Computed values

PBE run on Hf3ZrN2 (Cc) finished: lattice constant a = 6.509 Å, lattice constant b = 10.98 Å, lattice constant c = 6.175 Å, density = 11.60 g/cm³, mean distance to the nearest neighbour = 2.242 Å, β of the conventional cell = 121.8 °
PBE run on Cs₄GaNbBr₁₂ (R3̄m), +0.5% uniaxial strain along [1-100] finished: lattice constant a = 7.951 Å, lattice constant c = 38.98 Å, density = 3.872 g/cm³, mean distance to the nearest neighbour = 2.808 Å, shortest distance from Ga to its first shell of neighbours = 2.597 Å, longest distance from Ga to its first shell of neighbours = 2.601 Å
PBEsol run on WO₃ (P2₁/c) finished: lattice constant a = 5.327 Å, lattice constant b = 5.281 Å, lattice constant c = 7.719 Å, density = 7.091 g/cm³, β of the conventional cell = 90.68 °; vs expt.: WO3 (triclinic, P-1): density = 7.16 g/cm³
r2SCAN run on HfTaNb2N4 (P2/m), at 2.5 GPa finished: lattice constant a = 5.411 Å, lattice constant b = 3.130 Å, lattice constant c = 5.427 Å, density = 11.52 g/cm³, mean distance to the nearest neighbour = 2.194 Å, shortest distance from Hf to its first shell of neighbours = 2.190 Å